Calculated properties

La2AsSe [P4/mmm] by PBEsol => Debye characteristic temperature from elastic data 277.4 K
Ga6InP5As2 [R3m] by PBEsol => Debye characteristic temperature from elastic data 372.9 K, orientationally averaged effective hole mass (harmonic average) 0.216 m_e
In2Sc3N5 [Immm] by PBEsol => Debye characteristic temperature from elastic data 647.5 K, orientationally averaged effective hole mass (harmonic average) 0.439 m_e
Ca2HfZrP4 [P2/m] by PET-MAD-S 1.6 (machine-learned potential) => Debye characteristic temperature from elastic data 423.3 K
α-BiB3O6 by r2SCAN => Debye characteristic temperature from elastic data 373.8 K
Ir2Nb3Ti3 [Pmm2] by PBEsol => Debye characteristic temperature from elastic data 373.5 K
Ni2BaSi [Pmmn] by PBEsol => Debye characteristic temperature from elastic data 252.3 K
NaSbTe2 [R3m] by PBEsol => Debye characteristic temperature from elastic data 172.3 K